First-principles data

Q: What does hybrid DFT (HSE06) give for As-site Ga (GaAs) (9-fold site) in MoHfAs (#157) (sublattice concentration 1/9) (remark: doubtful: it includes the strain energy of another functional's geometry)?
A: The substitutional energy is 1.60 eV.

Task: estimate the r2SCAN+rVV10 result for Cu2Ni5Ti (#139).
Answer: V/N 11.0 Å³ per atom

Task: estimate the hybrid DFT (HSE06) result for Mg6S5Se (#12).
Answer: minimum atomic pair distance r_min 2.562 Å

Task: estimate the HSE12+SOC result for the (100) surface of BiCoO3 (Pnma) (10.9 Å film) (remark: doubtful: it includes the strain energy of another functional's geometry).
Answer: E_surf 0.98 J m-2